DFT results

1. one boron atom introduced into the amorphous WSi2 structure, in one cell, at the highest saddle of the easiest endless path, with nearby atoms Si 2.07, Si 2.10, Si 2.11, Si 2.16, W 2.18 Å away, without zero-point energy: DFT-r2SCAN (remark: not checked against measurements; a site's energy may be too low, if the glass itself settled; for H in metallic glasses such barriers are mostly above the measured ones; a learned potential made the glass) energy barrier to diffusion E_diff 1.95 eV
2. one argon atom introduced into the amorphous Ta2N structure, in one cell, at the highest saddle of the easiest endless path, with nearby atoms Ta 2.42, Ta 2.44, Ta 2.51, N 2.58, N 2.59, N 2.61, Ta 2.72, Ta 3.01, Ta 3.01 Å away, without zero-point energy: PBEsol on rescaled r2SCAN geometries (remark: not checked against measurements; a most stable site has a host atom moved to another place, and a lower one may have been missed; for H in metallic glasses such barriers are mostly above the measured ones; a learned potential made the glass) energy barrier to diffusion E_diff 4.75 eV